Compound	Space group	Theory	Result
Y3AuZn8	#160	r²SCAN	Y 4d electron count per atom (filled states) 2.8; occupied Y 4d band center relative to the Fermi level -2.16 eV; Au 5d electron count per atom (filled states) 9.7; occupied Au 5d band center relative to the Fermi level -4.80 eV; Zn 3d electron count per atom (filled states) 10; occupied Zn 3d band center relative to the Fermi level -7.58 eV
Pt2RhSe6	#12	r2SCAN+rVV10	Pt 5d electron count per atom (filled states) 8.4; occupied Pt 5d band center relative to the Fermi level -4.10 eV; Rh 4d electron count per atom (filled states) 8.0; occupied Rh 4d band center relative to the Fermi level -2.58 eV; Se 4p electron count per atom (filled states) 4.2; occupied Se 4p band center relative to the Fermi level -3.61 eV
LaIrZn11	#12	r²SCAN	Zn 3d electron count per atom (filled states) 10; occupied Zn 3d band center relative to the Fermi level -7.65 eV
Ba2Pd6SnSb	#12	r²SCAN	Ba 5p electron count per atom (filled states) 6.0; occupied Ba 5p band center relative to the Fermi level -13.65 eV; Pd 4d electron count per atom (filled states) 9.5; occupied Pd 4d band center relative to the Fermi level -2.75 eV; Sn 5s electron count per atom (filled states) 1.4; occupied Sn 5s band center relative to the Fermi level -8.04 eV
La2Ni2Al	C2/c	r²SCAN	La 5d electron count per atom (filled states) 2.4; occupied La 5d band center relative to the Fermi level -2.16 eV; La 4f electron count per atom (filled states) 0.2; occupied La 4f band center relative to the Fermi level -1.55 eV; Ni 3d electron count per atom (filled states) 8.9; occupied Ni 3d band center relative to the Fermi level -1.92 eV
Ba5V3O12F apatite	-	r²SCAN	F 2p electron count per atom (filled states) 5.8; VBM-referenced center of mass of the occupied F 2p partial DOS -2.15 eV
Tl-2212 (TBCCO-2212)	-	r2SCAN+U	Cu 3d electron count per atom (filled states) 9.2; VBM-referenced center of mass of the occupied Cu 3d partial DOS -4.04 eV; O 2p electron count per atom (filled states) 5.1; VBM-referenced center of mass of the occupied O 2p partial DOS -3.07 eV
W5Si3-type Cr5Si3	-	r²SCAN	Cr 3d electron count per atom (filled states) 5.3; occupied Cr 3d band center relative to the Fermi level -2.37 eV; Si 3p electron count per atom (filled states) 2.9; occupied Si 3p band center relative to the Fermi level -4.36 eV
La3RhIn3Ge2	#189	r²SCAN	In 5s electron count per atom (filled states) 1.1; occupied In 5s band center relative to the Fermi level -5.98 eV; In 5p electron count per atom (filled states) 1.9; occupied In 5p band center relative to the Fermi level -2.92 eV; Ge 4s electron count per atom (filled states) 1.3; occupied Ge 4s band center relative to the Fermi level -8.53 eV
Sr2NiCuGe4	#38	r²SCAN	Ni 3d electron count per atom (filled states) 8.9; occupied Ni 3d band center relative to the Fermi level -1.94 eV; Cu 3d electron count per atom (filled states) 9.7; occupied Cu 3d band center relative to the Fermi level -3.38 eV; Ge 4s electron count per atom (filled states) 1.6; occupied Ge 4s band center relative to the Fermi level -8.50 eV
NbPt12In3	#123	r²SCAN	In 5p electron count per atom (filled states) 2.1; occupied In 5p band center relative to the Fermi level -4.73 eV
Sc4GaAlN2	#187	r²SCAN	Sc 3d electron count per atom (filled states) 1.6; occupied Sc 3d band center relative to the Fermi level -2.40 eV; Ga 4s electron count per atom (filled states) 1.3; occupied Ga 4s band center relative to the Fermi level -5.67 eV; Ga 4p electron count per atom (filled states) 2.3; occupied Ga 4p band center relative to the Fermi level -1.91 eV
Ba5AlRh2O11	#62	r²SCAN	Ba 5p electron count per atom (filled states) 5.9; VBM-referenced center of mass of the occupied Ba 5p partial DOS -11.56 eV; Al 3p electron count per atom (filled states) 0.8; VBM-referenced center of mass of the occupied Al 3p partial DOS -3.57 eV; Rh 4d electron count per atom (filled states) 6.8; VBM-referenced center of mass of the occupied Rh 4d partial DOS -3.97 eV
Mg4Cu5Zn	#123	r²SCAN	Cu 3d electron count per atom (filled states) 9.9; occupied Cu 3d band center relative to the Fermi level -3.23 eV; Zn 3d electron count per atom (filled states) 10; occupied Zn 3d band center relative to the Fermi level -7.64 eV
VRu2Ir6	#12	r²SCAN	V 3d electron count per atom (filled states) 3.8; occupied V 3d band center relative to the Fermi level -2.35 eV; Ru 4d electron count per atom (filled states) 7.2; occupied Ru 4d band center relative to the Fermi level -3.18 eV; Ir 5d electron count per atom (filled states) 7.8; occupied Ir 5d band center relative to the Fermi level -3.76 eV
Sr3Zn9Al2	Immm	r²SCAN	Zn 3d electron count per atom (filled states) 10; occupied Zn 3d band center relative to the Fermi level -7.50 eV; Al 3p electron count per atom (filled states) 3.4; occupied Al 3p band center relative to the Fermi level -2.90 eV